DFT results

DFT-PBEsol predicts that Pt4CuZn3 (I4/mmm) (-1.5% biaxial strain in the (110) plane) has an atomic volume of 13.6 Å3/atom.